{"compound": "ordered Cd₀.₅Zn₀.₅O", "space_group": "Pna2₁", "method": "r²SCAN", "density [g/cm³]": 6.28, "energy above competing phases [meV/atom]": 40, "cohesive energy [eV/atom]": 3.44}
{"compound": "CuPt₂Se₆", "space_group": "P3̄1m", "method": "r2SCAN+D4", "shear modulus [GPa]": 28, "Young's modulus [GPa]": 73}
{"compound": "Pb₃SnO₅", "space_group": "Pmc2₁", "method": "G0W0@r2SCAN (with r2SCAN's spin-orbit coupling added)", "theoretical least direct gap by G0W0 with spin-orbit coupling [eV]": 3.39, "theoretical excess of the least direct gap over the band gap by G0W0 with spin-orbit coupling [eV]": 0.00}
{"compound": "Ni₅As₄S₂", "space_group": "P3̄m1", "method": "r²SCAN", "formation energy [eV/atom]": -0.30}
{"compound": "CsPd6Ir3Te18", "space_group": "P-31m", "method": "r2SCAN+rVV10", "net magnetic moment [μB/atom]": 0.00}
{"compound": "HoZnPO", "space_group": "R-3m", "system": "(0001) surface, against: TiO2", "method": "r2SCAN+rVV10", "remark": "4f levels left out", "semilocal ionisation energy [eV]": 4.34, "semilocal electron affinity [eV]": 2.93}
{"compound": "EuSc₂₂HfTe₁₂S₂₄", "space_group": "Pmm2", "method": "r2SCANh", "formation energy [eV/atom]": -1.95}
{"compound": "ScCoGa₅", "space_group": "P4/mmm", "method": "r²SCAN", "net magnetic moment [μB/atom]": 0.00}
{"compound": "Ba₄Te₃", "space_group": "R3̄m", "method": "r²SCAN", "net magnetic moment [μB/atom]": 0.00}
{"compound": "Sr₂Pd₂Au₁₅ (011̄1)", "space_group": "R3̄m", "method": "r²SCAN", "surface energy [J/m2]": 0.91}
{"compound": "ordered Sn₀.₂₅Ge₀.₇₅WO₄", "space_group": "R3", "method": "r²SCAN", "shear modulus [GPa]": 15, "Young's modulus [GPa]": 33}
{"compound": "Nb₈FeSi₃", "space_group": "P422", "method": "r²SCAN", "mean energy of a set of vacancies [eV]": 2.50}